First-principles data

Task: estimate the r2SCAN+rVV10 result for the reaction P=O + NH3 → P(NH2)-OH of one molecule with one P=O bond in borophosphosilicate glass (BPSG) with 3 B and 2 P atoms per 14 Si atoms (Si<sub>28</sub>B<sub>6</sub>P<sub>4</sub>O<sub>75</sub> cell) (at one 1.45 Å bond picked for a low transition state, with the attacked P bonded to O at 1.45, O at 1.56, O at 1.57 and O at 1.58 Å, and the double bond's O to P at 1.45 Å, the 1st of 2 such, at the transition state) (remark: the glass is a bond-switching model).
Answer: imaginary vibrational frequency with the remaining glass atoms frozen 1282 1/cm, distance from the attacked P to the double bond's O 1.56 Å, d(P–N) between the attacked atom and the N from the molecule 1.85 Å, r(N_mol···H_transferred) 1.36 Å and distance from the double bond's O to the transferred H 1.19 Å

Q: What does RPBE//rev-vdW-DF2 give for CCHCHC on Ru(10-15) (remark: the same calculation in rev-vdW-DF2 missed its lab check)?
A: The ΔE<sub>f</sub> [CH<sub>4</sub>(g)/H<sub>2</sub>(g) reference] is 4.66 eV.